With HSE06+SOC, we obtain for electrons in SnTe (Pnma) a thermoelectric power (TEP) at 900 K with doping of 1e+18 per cubic centimetre of -129 μV/K, a thermoelectric power (TEP) at 900 K with doping of 1e+19 per cubic centimetre of -267 μV/K, a thermoelectric power (TEP) at 900 K with doping of 1e+20 per cubic centimetre of -176 μV/K and a thermoelectric power (TEP) at 900 K with doping of 1e+21 per cubic centimetre of -78 μV/K.
With HSE06+SOC, we obtain for holes in KCuO$_2$ (Cmcm) a thermoelectric power (TEP) at 900 K with doping of 1e+18 per cubic centimetre of 847 μV/K, a thermoelectric power (TEP) at 900 K with doping of 1e+19 per cubic centimetre of 649 μV/K, a thermoelectric power (TEP) at 900 K with doping of 1e+20 per cubic centimetre of 451 μV/K and a thermoelectric power (TEP) at 900 K with doping of 1e+21 per cubic centimetre of 254 μV/K.